Computed values

1. α-cristobalite SiO2(101) with a single-silanol density of 4.9 nm⁻², gain peak (mostly the C-C stretch of CH bonded to two C and Hf; the higher in wavenumber of 2 such) in the infrared difference spectrum (after less before, reacting groups only, field normal to the surface, 20 cm-1 line width) of the step O-H* + HfCp2Cl2 → O-Hf(C5H5)2Cl* + HCl, supercell cross-section 1.6 nm²: r2SCAN+rVV10 (remark: not checked against measurements; the product may have lower forms) gain in integrated IR intensity per cell, taken as that of one line of matching height 1.2 km/mol
2. Si(100)-(2×1), with one H on each dimer atom, gain peak (mostly the antisymmetric B-H stretch of BH2 bonded to B) in the infrared difference spectrum (after less before, reacting groups only, field normal to the surface, 20 cm-1 line width) of the step Si-H* + B2H6 → Si-B2H5* + H2, 1.2 nm² cell: r2SCAN+rVV10 (remark: not checked against measurements; the product may have lower forms) gain in integrated IR intensity per cell, taken as that of one line of matching height 49 km/mol